At the optB88-vdW level, ordered Ga0.5In0.5P0.5As0.5 [P2221] shows an energy difference ΔE with respect to the Pmm2 ordered configuration of 0.010 meV/atom.
According to DFT-r2SCAN, Cu4In3Bi [C2/m] (remark: doubtful) has an energy difference ΔE with respect to the Pmm2 ordered configuration of 3.541 meV/atom.
At the OFR2 level, CaSnCd2O4 [P1] (remark: doubtful: it includes the strain energy of another functional's geometry) shows an energy difference ΔE with respect to the Pmm2 ordered configuration of -19.56 meV/atom.
According to DFT-PBEsol, ordered In0.25Al0.75As [Fmm2] has an energy difference ΔE with respect to the Pmm2 ordered configuration of -3.613 meV/atom.
At the DFT-r2SCAN level, ordered InAs0.25Sb0.75 [Fmm2] shows an energy difference ΔE with respect to the Pmm2 ordered configuration of -2.025 meV/atom.
At the vdW-DF level, MoCu3RuNi3 [Aem2] (remark: doubtful: it includes the strain energy of another functional's geometry) shows an energy difference ΔE with respect to the Pmm2 ordered configuration of -50.29 meV/atom.
At the DFT-HSE06 level, ordered Mg0.25Zn0.25Hg0.5Se0.25Te0.75 [Aem2] shows an energy difference ΔE with respect to the Pmm2 ordered configuration of -7.768 meV/atom.
At the DFT-HSE06 level, In2GaBP4 [Aem2] shows an energy difference ΔE with respect to the Pmm2 ordered configuration of -34.44 meV/atom.
According to DFT-PBEsol, In4N2PAs [Amm2] has an energy difference ΔE with respect to the Pmm2 ordered configuration of -18.61 meV/atom.
At the RPA@PBEsol level, MoSi3C4 [Fmm2] (Amm2-ordered) (remark: doubtful: it includes the strain energy of another functional's geometry) shows an energy difference ΔE with respect to the Pmm2 ordered configuration of 91.11 meV/atom.
At the PET-OMat-S (machine-learned potential) level, Hf2CN [P4/mmm] shows an energy difference ΔE with respect to the Pmm2 ordered configuration of -1.239 meV/atom.
At the revTPSS level, CdHgSSe [I-4m2] (remark: doubtful: it includes the strain energy of another functional's geometry) shows an energy difference ΔE with respect to the Pmm2 ordered configuration of -0.804 meV/atom.
According to OFR2, TaCoIrAl5 [P1] (remark: doubtful: it includes the strain energy of another functional's geometry) has an energy difference ΔE with respect to the Pmm2 ordered configuration of 28.38 meV/atom.
According to r2SCAN+D3(BJ), SiSSe [Pm] has an energy difference ΔE with respect to the Pmm2 ordered configuration of -4.174 meV/atom.
At the BEEF-vdW level, CoRuNi2 [Pmm2] (P4mm-ordered) (remark: doubtful: it includes the strain energy of another functional's geometry) shows an energy difference ΔE with respect to the Pmm2 ordered configuration of 7.151 meV/atom.
According to DFT-HSE06, AgGa3AsPSe2 [P1] has an energy difference ΔE with respect to the Pmm2 ordered configuration of -1.149 meV/atom.